{"compound": "α-cristobalite SiO2(101) with 4.9 single silanols per nm²", "system": "O atom (in C8H21HfO4; bonded to C and Hf; one of 3 alike) of reacted Hf(OEt)4 (turned into C8H21HfO4 (with H from the slab, on O)), coverage 0.61 per nm²", "method": "r2SCAN+rVV10", "remark": "other products may be lower", "d_O-C [angstrom]": 1.40, "d_O-Hf [angstrom]": 1.92, "vertical position with respect to the top non-H surface atom prior to adsorption [angstrom]": 2.5}